Crystal, Functional, Remark, Density [g/cm³]
62.3ZnO·15Al₂O₃·18GeO₂·4.8In₂O₃ glass, r2SCAN+rVV10, a learned potential made the glass, 4.80